single ruthenium adatom on the bare NiSi(010) surface indexed in the Pnma setting with b as the smallest lattice parameter by RPBE (remark: the same calculation in r2SCAN+rVV10 missed its lab check on metal adatoms; the thin slab distorts; the surface is metastable, as it has a lower form) → E<sub>b</sub> of the adatom relative to the free atom (negative = bound) -6.337 eV
amorphous gallium-zinc oxide (2:1 Ga:Zn), Ga atom (bonded to 4 O at 1.82 to 1.91 Å), defect-free quenched configuration #2 by LAK on r2SCAN geometries (remark: such values missed their lab check; a learned potential made the glass) → C_Q(⁷¹Ga) 22.4 MHz